Computed values

Calculations on monoclinic intermetallic CoPd2Fe [#10] with DFT (PBEsol) yield an avg. NN distance at the Fe site (12 neighbors) of 2.639 Å.